{"formula": "H-terminated Si0.5Ge0.5(100)-(2×1) with one H per dimer atom", "case": "etch step (*Si)Ge(OH)3 + H2O(g) + H2O(g) → *SiH + Ge(OH)4(g) + H2O(g) (H2O breaking the last Ge-Si back bond, with a second H2O as the proton's relay; once the site has reacted with 2 H2O), at the Ge that starts bonded to O at 1.78, O at 1.79, O at 1.80 and Si at 2.40 Å, whose 2.40 Å bond breaks, 1.22 nm² cell", "xc": "HSE06-D3(BJ)//r2SCAN+rVV10", "remark": "not checked against measurements; one random arrangement of the alloy", "E(slab with both reactants co-adsorbed) − E(slab) − ΣE(isolated molecules) [eV]": -0.95}
{"formula": "4H-SiC", "sg": "P63mc", "case": "interstitial B, 4H polytype, charge +3", "xc": "PBEsol (partly with r2SCAN force constants) + T-matrix", "remark": "not checked against measurements; the defect's scattering is probably a little low; a charged defect's resonance can depend on the cell's size; from a small supercell, whose images affect the defect strongly", "first (lowest) phonon-scattering resonance frequency, from phase shifts, whether sharp or broad [THz]": 11}